{"compound": "CSe2", "space_group": "P42/mnm", "system": "at 0.5 GPa", "method": "HSE06+BSE", "binding energy of the lowest direct exciton [eV]": 1.596, "energy of the lowest bright exciton [eV]": 1.559}
{"compound": "In2TiF6", "space_group": "P-3m1", "method": "HSE06+BSE", "binding energy of the lowest direct exciton [eV]": 1.029, "energy of the lowest bright exciton [eV]": 3.051, "refractive index at 589 nm with excitons": 2.163}
{"compound": "Ba2Zn2GeSn", "space_group": "P-6m2", "system": "+3% uniaxial strain along [0001]", "method": "GGA-PBEsol", "volume [Å³/atom]": 29.3}
{"compound": "C15 LaFe2", "method": "r²SCAN+rVV10", "net moment [μB/atom]": 1.37}